Ru4Ca2Sr2SiGe3 in I4mm, +2.4% biaxial strain in the (001) plane by DFT-PBEsol (remark: without LO-TO splitting) => highest-frequency Γ mode without LO–TO splitting 349 cm-1